{"formula": "CrB-type vanadium monoboride (100)", "sg": "Cmcm, orthorhombic", "case": "9.0 Å thin film", "xc": "DFT-r2SCAN", "calculated E_g [eV]": 0.00, "lab value": "bulk VB (Cmcm): band gap 0 eV (metallic, no gap)"}
{"formula": "Sc₄PtAu₂Zn", "sg": "R3̄m, rhombohedral", "xc": "PET-OMat-S (machine-learned potential)", "formation energy from the elements [eV atom⁻¹]": -0.82}
{"formula": "SrRh2Zn2", "sg": "I4/mmm", "case": "(100) surface, 6.4 Å film", "xc": "DFT-HSE06", "work function Φ [eV]": 3.88}
{"formula": "Pd7ZnAs2Te2", "sg": "I4/mmm", "xc": "DFT-PBEsol", "DOS within ~0.4 eV of E_F [states/eV per atom]": 0.409}
{"formula": "ordered Zr₀.₅Ti₀.₅Se₂", "sg": "P2/m, monoclinic", "case": "Ta at the Ti position, 1-in-4 replacement", "xc": "r²SCAN+D3(BJ)", "unit-cell edge length a [Å]": 6.119, "b [Å]": 3.654, "unit cell dimension c [Å]": 6.349, "mean dopant-site bond length (CN = 6) [Å]": 2.588, "relative variation of the volume per atom [%]": -0.061}
{"formula": "KRhSeS", "sg": "C2/m, monoclinic", "xc": "PET-OMat-S (machine-learned potential)", "polycrystalline transverse sound velocity [km s⁻¹]": 2.538, "elastic-constant Debye temperature T_D [K]": 299.6}
{"formula": "InAlPAs (010)", "sg": "Cm, monoclinic", "case": "4.1 Å thin film", "xc": "sX-LDA", "calculated E_g [eV]": 2.28}
{"formula": "IrAu₂Zn₅", "sg": "C2/m, monoclinic", "case": "neutral Zn antisite on the Au site, 32 atoms per supercell", "xc": "vdW-DF2", "DOS within ~0.4 eV of E_F [states/eV per atom]": 0.290}
{"formula": "CsO₃Br (112̄0)", "sg": "R3m, rhombohedral", "case": "12.9 Å thin film", "xc": "DFT-HSE06", "calculated minimum direct band gap [eV]": 6.074}
{"formula": "NbNi₂ (110)", "sg": "Cmcm, orthorhombic", "case": "7.7 Å thin film", "xc": "WC", "DOS within ~0.2 eV of E_F [states/eV per atom]": 0.663}
{"formula": "Ag₆SnSb", "sg": "P6̄m2, hexagonal", "xc": "r²SCAN+rVV10", "remark": "doubtful", "excess enthalpy over a mechanical mixture of P63/mmc Ag₃Sn and P63/mmc Ag₃Sb [meV per atom]": -0.122}
{"formula": "Na₂ThAg₂Se₄ (001)", "sg": "C2/m, monoclinic", "case": "6.9 Å thin film", "xc": "HISS", "calculated E_g [eV]": 2.35}
{"formula": "Si₂GeC₂", "sg": "Cm, monoclinic", "xc": "PET-OMat-S (machine-learned potential)", "volume [A^3/atom]": 12.5}
{"formula": "PtCuZn3Sn2", "sg": "P63/mmc", "xc": "DFT-HSE06", "DOS within ~0.4 eV of E_F [states/eV per atom]": 0.215}
{"formula": "YPt3As", "sg": "I4mm", "case": "(100) surface, 4.0 Å film", "xc": "MACE-MPA-0 (machine-learned potential)", "surface formation energy [J m-2]": 1.05}
{"formula": "AgCu₈ (0001)", "sg": "R3̄, rhombohedral", "case": "12.5 Å thin film", "xc": "DFT-PBEsol", "remark": "doubtful", "DOS within ~0.2 eV of E_F [states/eV per atom]": 0.346}